Computed values

Calculations on Bi2Ga2InP in I-4m2 (+3% (001) biaxial strain, out-of-plane dimension fixed) with DFT-PBEsol yield a density of states within about 0.2 eV of the Fermi level of 0.173 states/eV per atom, an energy relative to the unstrained cell of 15.44 meV/atom and a mean in-plane stress, positive in tension of 2.725 GPa.
With SCAN, we obtain for NiPdSi2 in Pmn21 (-0.5% (100) biaxial strain) a density of states within about 0.2 eV of the Fermi level of 0.242 states/eV per atom.
With DFT (LDA), we obtain for BrCu2N2Nb in P-6m2 (+4.5% (10-10) biaxial strain) a density of states within about 0.2 eV of the Fermi level of 0.743 states/eV per atom, an energy relative to the unstrained cell of 41.80 meV/atom and a mean in-plane stress, positive in tension of 10.85 GPa.
Calculations on LaTiO2Se in P4/mmm (on the lattice of LaTiO2S) with DFT-PBE yield a density of states within about 0.2 eV of the Fermi level of 0.370 states/eV per atom.
With DFT-PBEsol, we obtain for BiSe3 in P4/mmm (remark: doubtful) a density of states within about 0.2 eV of the Fermi level of 0.631 states/eV per atom and a mean Fermi velocity of 9.006 10⁵ m/s.
Calculations on NbMoS4 in P-6m2 (on the lattice of NbMoSe4) with DFT (r2SCAN) yield a density of states within about 0.2 eV of the Fermi level of 0.516 states/eV per atom.
Calculations on Co2NiS2Sn2 in C2/m with DFT-PBEsol yield a density of states within about 0.2 eV of the Fermi level of 0.759 states/eV per atom.
Calculations on B2HfTi in P21/m (-0.5% (001) biaxial strain) with SCAN yield a density of states within about 0.2 eV of the Fermi level of 0.465 states/eV per atom.
With DFT-PBE, we obtain for PbSi in I-4m2 (same cell size and shape as PbGa) a density of states within about 0.2 eV of the Fermi level of 0.556 states/eV per atom and a mean Fermi velocity of 10.66 10⁵ m/s.
Calculations on Ag2Al3Ni in P4/mmm (+1.5% (001) biaxial strain, out-of-plane dimension fixed) with DFT-PBEsol yield a density of states within about 0.2 eV of the Fermi level of 0.251 states/eV per atom, an energy relative to the unstrained cell of 5.780 meV/atom and a mean in-plane stress, positive in tension of 3.885 GPa.
With DFT-PBE, we obtain for C3Ge2Si5 in I-4m2 (remark: doubtful: the k-mesh, or the interpolation on it, may be too coarse) a density of states within about 0.2 eV of the Fermi level of 0.161 states/eV per atom.
With DFT-PBE, we obtain for Ni2PdPt2 in Imm2 a density of states within about 0.2 eV of the Fermi level of 1.514 states/eV per atom, a spin polarisation near the Fermi level of -57.32 % and a largest spin moment on one atom of 0.820 μB.